Q: What does r2SCAN meta-GGA give for Li2Y14IrO14I7Br12 [P-1]?
A: The density is 4.82 g/cc and the atomisation energy per atom is 5.42 eV per atom.

Q: What does r2SCAN meta-GGA give for a (100)-oriented surface of PdAlF5 [C2/c]?
A: The valence band maximum below the vacuum level is 7.9 eV.

Task: estimate the r2SCAN meta-GGA result for B-tantalum(V) oxide [C2/c].
Answer: density 8.75 g/cc, energy above the convex hull of competing phases -112 meV per atom and atomisation energy per atom 7.39 eV per atom
Measurements on Ta2O5 (phase not stated) find a cohesive energy of 7.16 eV per atom (atomization enthalpy at 298 K, from measured heats, thermochemical cycle). Measurements on Ta2O5 (rhombic) find a density of 8.2 g/cm³.

Q: What does r2SCAN+rVV10 give for LiBiTiO4 [P21/c]?
A: The smallest energy separation to the next band among states near the valence band maximum is 0.00 eV, the m_h* along the lightest direction is 1.60 m_0, the maximum eigenvalue of the hole effective-mass tensor is 18.8 m_0, the magnitude of the exchange splitting of the valence band edge is 0.00 eV and the energy separation between the highest and second-highest valence bands at the VBM k-point is 0.00 eV.